Simulation summary

the aqueous cleavage of the Si-H bond of Si(OH)-H on an edge of a ten-atom cage cut from silicon and capped with H, as on a (100) face (a cluster model of silicon) by water (3 further explicit waters, in pure water, associative path) was studied in LC-ωPBE-D3(BJ)/SMD//B3LYP-D4 (remark: this method missed its lab check), where its Gibbs energy barrier at 25 °C (largest rise from the reactants or any minimum reached first) equals 104.5 kJ/mol and its log10 of the Eyring rate per bond in s⁻¹ (25 °C, in pure water) equals -5.5.

the aqueous cleavage of the Si-O bond of SiF3-OB(OH)3⁻ (a cluster model of borosilicate glass) by water (helped by H3PO4) (3 further explicit waters, etchant at 1 mol/L, an alternative to the lowest path found, associative path) was studied in r2SCAN-D4/SMD//B3LYP-D4 (remark: this method missed its lab check; rough, as a constrained structure stands in for a saddle), where its Gibbs energy barrier at 25 °C (largest rise from the reactants or any minimum reached first) equals 23.2 kJ/mol.